First-principles data

Q: What does DFT (r2SCAN) give for an O atom (bonded to 2 Ga and 1 Zn; 2.89 Å from the defect) at an O vacancy (charge 0; the missing O was bonded to 1 Ga and 2 Zn; nearest metals Zn at 1.4 Å, Ga at 1.7 Å, Zn at 1.9 Å, Ga at 3.1 Å and Ga at 3.4 Å) in amorphous GaZnO_x (Ga/Zn = 1/1) (remark: such values missed their lab check; a learned potential made the glass)?
A: The ¹⁷O quadrupolar coupling constant C_Q is 4.60 MHz and the ηQ is 0.30.

Task: estimate the DFT (r2SCAN) result for an O atom (bonded to 3 In and 1 Zn; 3.48 Å from the defect) at interstitial H (charge +1; as a hydroxyl; nearest metals Zn at 2.6 Å, In at 2.6 Å, Ga at 2.6 Å, In at 2.7 Å and Zn at 2.8 Å) in InGaZnO4 in the amorphous phase (remark: such values missed their lab check; a learned potential made the glass; includes a lasting rearrangement of the glass).
Answer: ¹⁷O quadrupolar coupling constant C_Q 4.64 MHz and ηQ 0.81

Task: estimate the HSE06 on r²SCAN geometries result for an O atom (bonded to 1 In and 2 Ga at 1.84 to 2.10 Å) in amorphous InGaO_x (In/Ga = 1/5) (undefected host, quenched structure no. 5) (remark: such values missed their lab check; a learned potential made the glass).
Answer: ¹⁷O quadrupolar coupling constant C_Q 5.67 MHz

Task: estimate the LAK on r²SCAN geometries result for an O atom (bonded to 2 In and 2 Zn; 3.56 Å from the defect) at an O vacancy (charge 0; the missing O was bonded to 1 In and 3 Zn; nearest metals Zn at 1.5 Å, Zn at 1.7 Å, Zn at 1.8 Å, In at 2.8 Å and In at 2.9 Å) in amorphous InZnO_x (In/Zn = 1/2) (remark: such values missed their lab check; a learned potential made the glass).
Answer: ¹⁷O quadrupolar coupling constant C_Q 2.88 MHz